{"formula": "gas-phase dissociative ionization e⁻ + CH2NHMe → CH2=NH + CH3⁺ + 2 e⁻", "case": "parent molecule: methylaminomethyl radical", "xc": "ωB97M-V//ωB97X-D3(BJ)", "remark": "not checked against measurements", "thermochemical threshold energy at 0 K [eV]": 10.62}
{"formula": "isolated neutral Rb–I diatomic system", "case": "for the lowest-energy unrestricted determinant found", "xc": "scalar-relativistic CCSD(T)", "remark": "unlike r2SCAN's", "net number of unpaired spins (1.4 Å apart)": 0.00}